{"formula": "Ta_Al at the (112)[1-10] symmetric tilt grain boundary in θ-CuAl2", "case": "one solute atom per 0.83 nm²", "xc": "RPBE", "remark": "not checked against measurements", "segregation energy at the most stable site, relative to a substitutional site in bulk CuAl2 (negative = favorable segregation) [eV]": -0.46}